Computed values

## Ir(111) at −2% strain, 300 °C
RPBE harmonic vibrations results
C–O stretching frequency of atop CO: 2050 cm⁻¹

## Rh3Ag/Rh(111) at +2% strain, 200 °C
RPBE harmonic vibrations results
C–O stretching frequency of atop CO: 2012 cm⁻¹

## layer of Ni3Ag on the (111) face of nickel (strain +2%, temperature 277 °C)
RPBE harmonic vibrations results
C–O stretching frequency of atop CO: 2013 cm⁻¹

## Rh/Ru(0001) under −0.5% strain at 245 °C
RPBE harmonic vibrations results
C–O stretching frequency of atop CO: 2022 cm⁻¹